{"compound": "amorphous InGaZnO4 of low density (4.75 g/cm³)", "system": "In atom (neighbours O at 2.04, 2.16 and 2.16 Å; nearest metal Zn at 2.96 Å; 1.96 Å from the defect) with the most spin in its sphere at an O vacancy (charge +1; the missing O was bonded to 2 In and 1 Zn; nearest metals In at 2.0 Å, In at 2.5 Å, Zn at 2.7 Å, Ga at 3.3 Å and In at 3.6 Å)", "method": "r²SCAN", "remark": "a learned potential made the glass; this form is never the stable one in HSE06", "net s spin on the atom (in its PAW sphere) [electrons]": 0.145, "net p spin on the atom (in its PAW sphere) [electrons]": 0.092, "net d spin on the atom (in its PAW sphere) [electrons]": -0.002}
{"compound": "amorphous ternary oxide containing indium and gallium in a mole ratio of 1 to 5", "system": "O atom (neighbours Ga at 1.89 Å (which has 3 O), Ga at 2.03 Å (5 O), In at 2.29 Å (6 O); 2.49 Å from the defect) at an O vacancy (charge +1; the missing O was bonded to 3 Ga; nearest metals Ga at 1.6 Å, Ga at 1.8 Å, Ga at 2.1 Å, Ga at 3.2 Å and Ga at 3.9 Å)", "method": "HSE06 on r²SCAN geometries", "remark": "a learned potential made the glass; this form is never the stable one in HSE06", "net s spin on the atom (in its PAW sphere) [electrons]": 0.006, "net p spin on the atom (in its PAW sphere) [electrons]": 0.070}
{"compound": "amorphous mixed oxide of indium, gallium and zinc in the atomic proportions 1:2:1", "system": "In atom (neighbours O at 2.13, 2.13, 2.21, 2.21, 2.27 and 2.32 Å; nearest metal Ga at 3.04 Å; 3.41 Å from the defect) at an O vacancy (charge +1; the missing O was bonded to 1 In, 1 Ga and 1 Zn; nearest metals Ga at 1.9 Å, Zn at 2.0 Å, In at 2.6 Å, In at 3.1 Å and Ga at 3.4 Å)", "method": "HSE06 on r²SCAN geometries", "remark": "a learned potential made the glass; this form is never the stable one in HSE06", "net s spin on the atom (in its PAW sphere) [electrons]": 0.002, "net p spin on the atom (in its PAW sphere) [electrons]": 0.000, "net d spin on the atom (in its PAW sphere) [electrons]": 0.000}
{"compound": "amorphous mixed oxide of indium, gallium and zinc in the atomic proportions 1:3:2", "system": "In atom (neighbours O at 2.12, 2.13, 2.14 and 2.16 Å; nearest metal Zn at 2.77 Å; 2.59 Å from the defect) at an O vacancy holding one H (charge 0; as H on metal; the missing O was bonded to 1 In, 1 Ga and 2 Zn; nearest metals Ga at 1.6 Å, Zn at 1.9 Å, In at 2.6 Å, Zn at 2.6 Å and Zn at 3.6 Å)", "method": "HSE06 on r²SCAN geometries", "remark": "a learned potential made the glass; it may ionize in a larger cell; this form is never the stable one in HSE06", "net s spin on the atom (in its PAW sphere) [electrons]": 0.076, "net p spin on the atom (in its PAW sphere) [electrons]": 0.050, "net d spin on the atom (in its PAW sphere) [electrons]": 0.015}